Simulation summary

| crystal | symmetry | functional | remark | most negative phonon frequency [cm-1] |
|---|---|---|---|---|
| double perovskite Sr2FeIrO6 | No. 12 | r2SCAN+U | has imaginary modes | -30 |